Simulation summary

1. CoTe2O5 in Pnma: r2SCAN+U cell volume per atom 14.7 Å³/atom